compound  symmetry  theory  result
C₁₂H₈MnN₈  P2₁  r2SCAN+rVV10  layer height h from lowest to highest nucleus 11.29 Å; layer-to-layer distance in the crystal 10.94 Å; closest interlayer contact distance 2.29 Å
C12H16Br2N2Na2O7S2  C2  r2SCAN+rVV10  layer height h from lowest to highest nucleus 14.98 Å; layer-to-layer distance in the crystal 13.99 Å; closest interlayer contact distance 1.96 Å
MnSbSe₄  C2/m  r2SCAN+rVV10  layer height h from lowest to highest nucleus 3.08 Å; layer-to-layer distance in the crystal 5.95 Å; closest interlayer contact distance 3.64 Å
UO2(OH)2  Cmce  r2SCAN+rVV10  layer height h from lowest to highest nucleus 3.34 Å; layer-to-layer distance in the crystal 5.11 Å; closest interlayer contact distance 1.78 Å
MoMnSe₄  Cm  r2SCAN+rVV10  layer height h from lowest to highest nucleus 3.35 Å; layer-to-layer distance in the crystal 6.15 Å; closest interlayer contact distance 3.57 Å
MnCa₃Cl₈  R3̄m  r2SCAN+U+rVV10  layer height h from lowest to highest nucleus 2.89 Å; single-layer strain on separation from the parent crystal -0.6 %; layer-to-layer distance in the crystal 5.71 Å; closest interlayer contact distance 3.64 Å
Ca₃BaBr₈  R3̄m  r2SCAN+rVV10  layer height h from lowest to highest nucleus 3.16 Å; single-layer strain on separation from the parent crystal -1.2 %; layer-to-layer distance in the crystal 6.02 Å; closest interlayer contact distance 3.81 Å
LiPuBr4  P2/m  r2SCAN+rVV10  layer height h from lowest to highest nucleus 3.23 Å; layer-to-layer distance in the crystal 6.24 Å; closest interlayer contact distance 3.91 Å